Calculated properties

With PBE, we obtain for Cs<sub>2</sub>LiGaCl<sub>6</sub> (#225) (remark: doubtful) a hole effective mass (harmonic mean over directions) of 1.584 m₀.
Calculations on SrHfO3 (Imma) (-3% biaxial strain in the (001) plane) with WC (remark: doubtful) yield a hole effective mass (harmonic mean over directions) of 0.666 m₀.
Calculations on GeSi<sub>3</sub>C<sub>4</sub> (#156) (-0.75% uniaxial strain parallel to [0001]) with PBEsol yield a hole effective mass (harmonic mean over directions) of 0.645 m₀, a strain energy per atom of 1.003 meV/atom and a uniaxial stress (+ tensile, − compressive) of -3.826 GPa.
With PBE, we obtain for ordered In0.5Ga0.5AlO3 (#146) (-0.8% (0001) biaxial strain) (remark: doubtful) a hole effective mass (harmonic mean over directions) of 2.071 m₀.
Calculations on In<sub>3</sub>Al<sub>2</sub>P<sub>3</sub>As<sub>2</sub> (#8) (biaxial ε<sub>∥</sub> = +1.5%, (001) plane) with PBE yield a hole effective mass (harmonic mean over directions) of 0.180 m₀.
Calculations on Si2N2O (Cmc21) (-0.8% biaxial strain in the (001) plane) with LDA (remark: doubtful) yield a hole effective mass (harmonic mean over directions) of 2.534 m₀.
Calculations on ScAlO3 (Pm-3m) with PBEsol yield a hole effective mass (harmonic mean over directions) of 0.632 m₀ and a relative energy vs. the I4/mcm polymorph of 234.0 meV/atom.
Calculations on R-diniobium pentoxide (+2% uniaxial strain parallel to [100]) with PW91 yield a hole effective mass (harmonic mean over directions) of 2.070 m₀, a strain energy per atom of 3.011 meV/atom and a uniaxial stress (+ tensile, − compressive) of 3.376 GPa.
Calculations on KBiZr<sub>2</sub>O<sub>6</sub> (#123) with PBEsol (remark: doubtful) yield a hole effective mass (harmonic mean over directions) of 1.701 m₀.
Calculations on a freestanding sheet of tungsten(IV) selenide (biaxial strain ε<sub>∥</sub> = +0.5%) with r²SCAN+rVV10 yield a hole effective mass (harmonic mean over directions) of 0.410 m₀, a strain energy per atom of 0.724 meV/atom and an average in-plane stress (tensile positive) of 0.774 N/m.
With optB88-vdW, we obtain for WMoTe4 (P-6m2) (remark: doubtful) a hole effective mass (harmonic mean over directions) of 1.310 m₀.
With PBEsol, we obtain for B1 rubidium hydride (biaxial ε<sub>∥</sub> = -1%, (001) plane) a hole effective mass (harmonic mean over directions) of 0.780 m₀, a strain energy per atom of 1.006 meV/atom and a ⟨σ<sub>∥</sub>⟩ (tension positive) of -0.346 GPa.